crystal; symmetry; system; method; distance of the anion vacancy's deepest level from a band edge, by HSE06 [eV]
orthorhombic Sc2TiO5; Cmc21, #36; oxygen vacancy; the study of a defect in HSE06 (with r2SCAN's lattice and size correction); 1.26